Calculated properties

LDA on r2SCAN+rVV10 geometries gives a substrate-free HfO2 film 8 cation layers thick, cut parallel to the (011) plane of the monoclinic P21/c crystal (3 O removed per 37 Å² of each surface, with 2 F added in place of each) (remark: not checked against measurements) a γ_surf (mean of both faces, relative to the crystal and free HF and H2O at 0 K) of -0.76 J/m², a relative energy (references: monoclinic P21/c bulk, free HF and free H2O, 0 K) of -220.7 meV per cation, a ΔE per O → 2 F exchange vs. the bare slab (HF in, H2O out, negative if favorable) of -2.010 eV and an abs. face-to-face vacuum-level offset of 0.00 eV.
one-shot HSE06 on r2SCAN+rVV10 orbitals and geometries gives a substrate-free Hf0.5Zr0.5O2 film 8 cation layers thick, cut parallel to the (-101) plane of the monoclinic P21/c crystal (Hf and Zr on alternating planes, each surface covered with 3 HCl per 35 Å² cell) (remark: not checked against measurements) a γ_surf (mean of both faces, relative to the crystal and free HCl at 0 K) of -0.15 J/m², an excess energy over the bulk monoclinic (P21/c) polymorph and free HCl molecules at 0 K of -42.1 meV per cation and a [E(slab + n HCl) − E(bare slab) − n E(HCl)]/n of -1.143 eV.
PBEsol on r2SCAN+rVV10 geometries gives a freestanding ZrO2 membrane with (100) faces and 8 cation layers, derived from the tetragonal P42/nmc polymorph (planes indexed in a 3.6 Å × 3.6 Å × 5.2 Å cell, 3 O → 2 N exchanges at a coverage of 1 per 37 Å² cell on each face) (remark: not checked against measurements; it may have no barrier to the lower form; only metastable) a γ_surf (mean of both faces, relative to the crystal and free NH3 and H2O at 0 K) of 3.12 J/m², a relative energy (references: monoclinic P21/c bulk, free NH3 and free H2O, 0 K) of 990.4 meV per cation and an abs. face-to-face vacuum-level offset of 0.00 eV.